Simulation summary

According to SCAN+rVV10, BAl$_3$AsSb$_3$ (P3m1, No. 156) has a volume of 25.4 Å³/atom.